Simulation summary

cubic LiZrRhSn [F4̄3m, no. 216], (110) surface, 4.5 Å film | r²SCAN | surface energy 1.50 J/m²
hexagonal Ag₅Al [P6̄2m, no. 189], (101̄0) surface, 4.3 Å film | EAM (force field) | surface energy 1.12 J/m²
monoclinic aluminum antimonide [Cm, no. 8], (010) surface, 6.4 Å film | HISS (remark: doubtful: it includes the strain energy of another functional's geometry) | surface energy 0.27 J/m²
hexagonal CsPo [P6₃/mmc, no. 194], (112̄0) surface, 12.4 Å film | r²SCAN | surface energy 0.24 J/m²
tetragonal BaLaNiRuO₆ [I4̄, no. 82], (100) surface, 5.5 Å film | GGA-PBEsol | surface energy 0.96 J/m²
rhombohedral CdSn₃Se₄ [R3̄m, no. 166], (101̄0) surface, 4.8 Å film | r2SCAN+SOC (remark: doubtful: it includes the strain energy of another functional's geometry) | surface energy 0.21 J/m²
tetragonal Cs₂TeCl₄I₂ [I4/mmm, no. 139], (101) surface, 18.8 Å film | HSE06 | surface energy 0.04 J/m²
trigonal MgZn₂F₆ [P3̄1m, no. 162], (101̄0) surface, 8.8 Å film | HSE06 | surface energy 0.69 J/m²
trigonal MgZn₂O₃ [P3̄m1, no. 164], (101̄0) surface, 5.2 Å film | HSE06 | surface energy 2.31 J/m²
tetragonal FePd₂Cu [P4/mmm, no. 123], (110) surface, 7.7 Å film | optPBE-vdW (remark: doubtful: it includes the strain energy of another functional's geometry) | surface energy 1.67 J/m²
monoclinic Tl₂Cu₂HfS₄ [C2/m, no. 12], (010) surface, 3.7 Å film | N12 (remark: doubtful: it includes the strain energy of another functional's geometry) | surface energy 0.22 J/m²
tetragonal Zr₂RuGe₂ [P4/mbm, no. 127], (100) surface, 16.1 Å film | GGA-PBEsol | surface energy 2.11 J/m²
rhombohedral RuPt [R3̄m, no. 166], (101̄1) surface, 4.7 Å film | r2SCAN+SOC (remark: doubtful: it includes the strain energy of another functional's geometry) | surface energy 2.27 J/m²
rhombohedral niobium gallium carbide [R3̄m, no. 166], (112̄0) surface, 9.4 Å film | HSE06 (remark: doubtful: it includes the strain energy of another functional's geometry) | surface energy 2.54 J/m²
rutile (titanium dioxide), (110) surface, 9.8 Å film | Buckingham (force field) | surface energy 1.80 J/m² [observed: TiO2 (rutile, P42/mnm): mean surface energy 2.2 J/m² (calorimetry)]
InAl2As3 [Cc], (010) surface, 18.5 Å film | PET-OMat-S (machine-learned potential) | surface energy 0.58 J/m²
tetragonal In₄GaP₅ [I4̄, no. 82], (100) surface, 9.1 Å film | optB88-vdW (remark: doubtful: it includes the strain energy of another functional's geometry) | surface energy 0.94 J/m²
InGaS2Se [Cm], (010) surface, 5.7 Å film | TM (remark: doubtful: it includes the strain energy of another functional's geometry) | surface energy 0.49 J/m²
orthorhombic Zr₃Sn [Cmcm, no. 63], (001) surface, 10.3 Å film | HSE06 (remark: doubtful: it includes the strain energy of another functional's geometry) | surface energy 1.64 J/m²
SrAg2GeS4 [I222], (001) surface, 11.4 Å film | optB88-vdW (remark: doubtful: it includes the strain energy of another functional's geometry) | surface energy 0.52 J/m²
tetragonal Y₂Au₂Bi [P4/mbm, no. 127], (100) surface, 7.9 Å film | SevenNet-l3i5 (machine-learned potential) | surface energy 0.74 J/m²
GdSeO3Cl [Pnma], (010) surface, 10.5 Å film | BEEF-vdW (remark: doubtful: it includes the strain energy of another functional's geometry) | surface energy 0.40 J/m²
RuIr3Co [C2/m], (100) surface, 9.7 Å film | SevenNet-0 (machine-learned potential) | surface energy 2.91 J/m²
tetragonal Ag₂InGaTe₄ [I4̄2m, no. 121], (100) surface, 9.4 Å film | PET-OMat-S (machine-learned potential) | surface energy 0.39 J/m²